Q: What does ωB97M-V/SMD//B3LYP-D4 give for the second intermediate in the aqueous cleavage of the Si-Si bond of Si(OH)3-SiH2F (a cluster model of silicon) by water (3 further explicit waters, in pure water, associative path; at this point: with the bond broken and a new group on the center)?
A: The charge of the central Si in Knizia's intrinsic atomic orbital scheme is 1.95 e and the IAO-derived partial atomic charge on the Si being displaced is 0.28 e.

Q: What does rev-vdW-DF2//r2SCAN+rVV10 give for the reaction C5H5* + H* → CpH (ligand's removal by adsorbed hydrogen; following CpH → C5H5* + H*) on bare Cu(111) (0.88 nm² cell) (remark: not checked against measurements)?
A: The energy of reaction to the separated products is 0.94 eV, the reaction energy ΔE before by-product desorption, products adsorbed is 0.39 eV and the product desorption energy is 0.54 eV.

Q: What does binary-encounter-Bethe (BEB) theory on G0W0 levels//ωB97X-D3(BJ) give for gaseous NH2OH (name: hydroxylamine) (remark: not checked against measurements)?
A: The electron-impact ionization rate constant (Maxwellian EEDF, Te = 2 eV) is 7.8e-17 m³/s, the electron-impact ionization rate constant (Maxwellian EEDF, Te = 3 eV) is 7.1e-16 m³/s, the electron-impact ionization rate constant (Maxwellian EEDF, Te = 5 eV) is 5e-15 m³/s and the electron-impact ionization rate constant (Maxwellian EEDF, Te = 10 eV) is 2.9e-14 m³/s.

Task: estimate the rev-vdW-DF2 result for HI adsorbed on Al-terminated NiAl(100) (remark: some starts fell apart, so it may be short-lived).
Answer: adsorption zero-point energy difference, adsorbed minus free state 0.01 eV, sum of net atomic Bader charges over the adsorbate -0.11 e, work function change upon adsorption at one adsorbate per 1.0 nm² -0.23 eV and top harmonic vibrational frequency of the adsorbed species 1910 1/cm

Q: What does r2SCAN molecular dynamics give for one impact of a neutral 50 eV Ar atom on structurally rearranged amorphous Si₃N₄ surface bearing NH₂ and NH groups (incident at 75° from the normal, on a line that passes 0.93 Å from H 0.8 Å below the top and 1.55 Å from N 1.4 Å below the top, slab at 0 K, depths below the host's highest atom, negative above it) (remark: one trajectory, not a mean; a learned potential made the glass)?
A: The projectile kinetic energy Ek at time 0.8 fs is 50.05 eV, the projectile kinetic energy Ek at time 5 fs is 50.00 eV, the projectile kinetic energy Ek at time 9.2 fs is 49.59 eV, the projectile kinetic energy Ek at time 13.4 fs is 47.52 eV, the projectile kinetic energy Ek at time 17.8 fs is 42.98 eV and the projectile kinetic energy Ek at time 18.6 fs is 42.25 eV.

Q: What does r²SCAN give for an O atom (bonded to 4 In; 3.07 Å from the defect) at an O vacancy (charge +2; the missing O was bonded to 2 In and 1 Ga; nearest metals In at 2.3 Å, In at 2.4 Å, Ga at 3.3 Å, In at 3.4 Å and In at 3.6 Å) in amorphous InGaO_x (In/Ga = 1/1) (remark: such values missed their lab check; a learned potential made the glass)?
A: The ¹⁷O quadrupolar coupling constant C_Q is -1.75 MHz and the electric field gradient asymmetry parameter is 0.85.

Q: What does a mean-field microkinetic model on RPBE//rev-vdW-DF2 (worse than guessing on published processes) give for thermal ALD of ScSi on Sc/Si-terminated ScSi(010) (axes c < a < b) from ScCp3, then Si2H6 (doses: 10 Pa for 2 s then 100 Pa for 10 s, with 5 s purges) (remark: this model missed its lab check; the model has no silicide that is richer in Si; the precursor already loosens a ligand as it lands; the model has no sink for the precursor's carbon, so any that stays limits growth; no growth of ScSi, with solid C favoured; that may be false, as this functional puts deposition too far uphill)?
A: The net growth per cycle of scandium at a deposition temperature of 400 °C is 0.00 atoms/nm².

Q: What does r2SCAN+rVV10//rev-vdW-DF2 give for HCO adsorbed on Ru(10-15) precovered with 1.2 dmbd per nm² (1.69 nm² cell, dmbd: 2,3-dimethylbutadiene) (remark: the same calculation in rev-vdW-DF2 missed its lab check on clean surfaces; the clean surface's cell may differ in width)?
A: The change in adsorption energy relative to the clean surface (positive = weaker binding) is -0.06 eV.

Q: What does r2SCAN + harmonic transition-state theory give for a Ge dangling bond (backed by two Ge and one Si) near the interface of SiO2 on relaxed Si0.25Ge0.75(001) (0.5 Å into the Si0.25Ge0.75 from interface 2, total charge 0, reaction: Ge-H + HF → Ge-F + H2) (remark: one path at one site in one model; only H's modes are counted; no tunnelling; not checked against measurements)?
A: The kH/kD for the forward reaction at 125 °C is 3.3 and the kH/kD for the forward reaction at 400 °C is 2.2.

Q: What does rev-vdW-DF2 give for the elementary step cyclo[CCH₂CHCHCCH₂CHCH]* + O* -> cyclo[CCH₂CHCHCCHCHCH]* + OH* on the Rh(100) surface (remark: not checked against measurements)?
A: The ΔEr (each adsorbed species calculated separately) is -0.14 eV.

Task: estimate the r²SCAN result for the indium-magnesium pair (In(Ga)–Mg(Ga)) in beta-Ga₂O₃ (space group C2/m) (charge -1, on the Ga site with 6 O at 1.94 to 2.07 Å, atom: O with 2 Ga at 1.84 to 2.01 Å, 1 Mg at 2.07 Å and 1 In at 2.17 Å, 2.1 Å from the defect).
Answer: O Bader charge q (ground state) -1.35 e and defect-induced change in the Bader charge on oxygen -0.04 e

Task: estimate the ωB97M-V//ωB97X-D3(BJ) result for the gas-phase dissociative ionization e⁻ + TiCl(NMe2) → TiCl + NMe2⁺ (rearranged) + 2 e⁻ (remark: not checked against measurements).
Answer: thermochemical threshold at 0 K 9.25 eV

Q: What does HSE give for the fluorine-lanthanum pair (F(O)–La(Hf)) in ferroelectric orthorhombic HfO₂ (charge +1, spin 1/2, on the O site with 3 Hf at a mean 2.10 Å, about C1 symmetry, nucleus: La with 7 O at 2.29 to 2.97 Å and 1 F at 2.46 Å, part of the defect, 2.31 Å from the atom with the most spin) (remark: a lower, rearranged state exists; the electron may be partly the host's own)?
A: The atomic spin population (Voronoi partitioning) is 0.033 electrons, the net s-electron spin within the atom's projector augmented-wave sphere is 0.004 electrons, the atomic p spin population ρp (PAW sphere) is 0.019 electrons, the integrated d spin density inside the atomic PAW sphere is 0.008 electrons and the f component of the site's PAW-sphere spin magnetisation is 0.005 electrons.

Q: What does r²SCAN give for the sulfur-vacancy pair (S(As)–V(As)) in CuAu-type InGaAs₂ (In and Ga in alternate (001) planes (the real alloy is mostly random), charge 0) (remark: such values missed their lab check; one k-point can split like atoms by about 0.3 eV)?
A: The initial-state As 3d core-level binding energy shift relative to the pristine crystal for an atom 5.4 Å from the defect center is 0.06 eV and the initial-state As 3d core-level binding energy shift relative to the pristine crystal for an atom 5.7 Å from the defect center is -0.02 eV.

Task: estimate the LAK on r2SCAN geometries result for an O atom (neighbours Zn at 2.00 Å (which has 4 O), Zn at 2.08 Å (6 O), In at 2.11 Å (5 O), In at 2.16 Å (5 O); 2.46 Å from the defect) at an O vacancy (charge +2; the missing O was bonded to 2 In and 1 Zn; nearest metals In at 2.3 Å, Zn at 2.6 Å, Zn at 2.8 Å, In at 2.9 Å and Zn at 3.2 Å) in amorphous InGaZnO_x (In/Ga/Zn molar ratio 2/1/2) (remark: such values missed their lab check; a learned potential made the glass).
Answer: ¹⁷O quadrupolar coupling constant C_Q 2.19 MHz and electric field gradient asymmetry parameter 0.67

Q: What does PBE0-D3(BJ)/SMD//B3LYP-D4 with no outer waters give for the aqueous conversion of [Sn(C2H8NO)2(OH)2]²⁺ (distorted seesaw, singlet, ligand bound by 2 alcohol OH, protonated at amine N ×2 and coordinated alcohol O ×2) to [Sn(C2H7NO)(C2H8NO)(OH)]²⁺ (seesaw, singlet, ligand bound by 2 alcohol OH and 1 amine N, protonated at amine N and coordinated alcohol O ×2) (balanced by liquid water; ligand, in any protonation state: ethanolamine) (remark: not checked against measurements)?
A: The standard Gibbs free energy change at 25 °C is 1.9 kJ/mol.